Computed values

(10-11) rhombohedral PdNi surface (R-3m, no. 166), t_film = 7.0 Å; DFT-r2SCAN; work function: 4.76 eV
(001) B1 InN surface, t_film = 4.7 Å; DFT-PBEsol (remark: doubtful); work function: 4.33 eV
(0001) covellite CuS surface (P63/mmc, no. 194), t_film = 5.4 Å; DFT-PBEsol; work function: 4.61 eV
(001) cubic ReSTe surface (F-43m, no. 216), t_film = 10.0 Å; DFT-PBEsol; work function: 4.67 eV
monoclinic NbWSe4 (C2/m, no. 12), atomically thin sheet, 2-layer; DFT (LDA); work function: 5.70 eV
(100) orthorhombic AgCuAu2Sn2 surface (Immm, no. 71), t_film = 4.0 Å; DFT-PBE; work function: 4.09 eV
(010) orthorhombic NiSi surface (Pmmn, no. 59), t_film = 6.5 Å; vdW-DF2; work function: 4.76 eV [measured: NiSi (Pnma): work function = 4.84 eV]
TiGe3S4Se4, atomically thin sheet; DFT (LDA) (remark: doubtful); work function: 6.04 eV
(001) B20 CoSi surface (P213, no. 198), t_film = 6.6 Å; optB86b-vdW; work function: 4.69 eV [measured: CoSi (P213): work function = 4.87 eV (polycrystal)]
(0001) hexagonal close-packed Pb surface, t_film = 17.5 Å; DFT-PBEsol; work function: 3.86 eV [measured: Pb (Fm-3m): work function = 4.14 eV (photoelectric)]
(11-20) rhombohedral TiWCP surface (R3m, no. 160), t_film = 6.3 Å; DFT-PBEsol; work function: 4.32 eV
Ca2CuO3, (001)-cut slab, thickness of about 12 Å, with substitution of the outermost Ca by Mg; DFT-r2SCAN; work function: 3.99 eV
(11-20) rhombohedral CdSnAs2 surface (R-3m, no. 166), t_film = 6.0 Å; DFT (LDA); work function: 4.74 eV
trigonal HfSeTe (P-3m1, no. 164), atomically thin sheet, 1-layer slab; DFT (LDA); work function: 5.00 eV
YSc (P-6m2), (11-20) surface, 6.9 Å film; DFT-PBE; work function: 2.18 eV
CuSn4, (110)-cut slab, thickness of about 8 Å, with substitution of the outermost Sn by Au; DFT-PBEsol; work function: 4.19 eV